Calculated properties

With r2SCAN, we obtain for Ba5MgZn4 in P4/mmm an absorptive part of the interband relative permittivity at 3 eV of 4.1 and an absorptive part of the interband relative permittivity at 5 eV of 2.5.
Calculations on ZnSc4N3 in P63/mmc with r2SCAN yield an absorptive part of the interband relative permittivity at 3 eV of 5.4 and an absorptive part of the interband relative permittivity at 5 eV of 6.5.
With r2SCAN, we obtain for VWMo3 in Cmcm an absorptive part of the interband relative permittivity at 3 eV of 20 and an absorptive part of the interband relative permittivity at 5 eV of 19.
Calculations on Ti₅WSn₂ in I4/mmm, No. 139 with r2SCAN yield an absorptive part of the interband relative permittivity at 0.5 eV of 51, an absorptive part of the interband relative permittivity at 0.75 eV of 37, an absorptive part of the interband relative permittivity at 1 eV of 30, an absorptive part of the interband relative permittivity at 1.25 eV of 27, an absorptive part of the interband relative permittivity at 1.5 eV of 27 and an absorptive part of the interband relative permittivity at 2 eV of 20.
Calculations on Hf2CuGe4 in Cmcm with r2SCAN yield an absorptive part of the interband relative permittivity at 3 eV of 19 and an absorptive part of the interband relative permittivity at 5 eV of 13.
Calculations on Zr₆IrSe₂ in P-62m, No. 189 with r2SCAN yield an absorptive part of the interband relative permittivity at 3 eV of 13 and an absorptive part of the interband relative permittivity at 5 eV of 8.6.
Calculations on SrInSn₂ in P4/mmm, No. 123 with r2SCAN yield an absorptive part of the interband relative permittivity at 0.5 eV of 35, an absorptive part of the interband relative permittivity at 0.75 eV of 24, an absorptive part of the interband relative permittivity at 1 eV of 33, an absorptive part of the interband relative permittivity at 1.25 eV of 20, an absorptive part of the interband relative permittivity at 1.5 eV of 21 and an absorptive part of the interband relative permittivity at 2 eV of 28.
With r2SCAN, we obtain for Y3Rh8Cu in R3m an absorptive part of the interband relative permittivity at 3 eV of 13 and an absorptive part of the interband relative permittivity at 5 eV of 7.4.
Calculations on Hf₆Ge₂B in P-62m, No. 189 with r2SCAN yield an absorptive part of the interband relative permittivity at 3 eV of 9.4 and an absorptive part of the interband relative permittivity at 5 eV of 8.8.
Calculations on Ca₆Pd₅Cu in Immm, No. 71 with r2SCAN yield an absorptive part of the interband relative permittivity at 3 eV of 4.9 and an absorptive part of the interband relative permittivity at 5 eV of 3.5.
With r²SCAN+rVV10, we obtain for K₈CaTe₆ in I-42m, No. 121 an absorptive part of the interband relative permittivity at 0.5 eV of 1.2, an absorptive part of the interband relative permittivity at 0.75 eV of 0.40, an absorptive part of the interband relative permittivity at 1 eV of 0.13, an absorptive part of the interband relative permittivity at 1.25 eV of 0.05, an absorptive part of the interband relative permittivity at 1.5 eV of 0.03 and an absorptive part of the interband relative permittivity at 2 eV of 0.02.
Calculations on Sr₂PtAu₃Zn₄ in P-4m2, No. 115 with r2SCAN yield an absorptive part of the interband relative permittivity at 3 eV of 6.1 and an absorptive part of the interband relative permittivity at 5 eV of 4.4.
Calculations on LaCuGa in Pnma, No. 62 with r2SCAN yield an absorptive part of the interband relative permittivity at 3 eV of 10 and an absorptive part of the interband relative permittivity at 5 eV of 7.5.
Calculations on La₄P₃ in R-3m, No. 166 with r²SCAN+rVV10 yield an absorptive part of the interband relative permittivity at 3 eV of 8.7 and an absorptive part of the interband relative permittivity at 5 eV of 6.3.
Calculations on Hf₂ZrNi₂AuZn₃ in Amm2, No. 38 with r2SCAN yield an absorptive part of the interband relative permittivity at 0.5 eV of 74, an absorptive part of the interband relative permittivity at 0.75 eV of 36, an absorptive part of the interband relative permittivity at 1 eV of 22, an absorptive part of the interband relative permittivity at 1.25 eV of 16, an absorptive part of the interband relative permittivity at 1.5 eV of 21 and an absorptive part of the interband relative permittivity at 2 eV of 33.
Calculations on CaNiIrGa2 in I-4m2 with r2SCAN yield an absorptive part of the interband relative permittivity at 0.5 eV of 60, an absorptive part of the interband relative permittivity at 0.75 eV of 27, an absorptive part of the interband relative permittivity at 1 eV of 23, an absorptive part of the interband relative permittivity at 1.25 eV of 27, an absorptive part of the interband relative permittivity at 1.5 eV of 21 and an absorptive part of the interband relative permittivity at 2 eV of 20.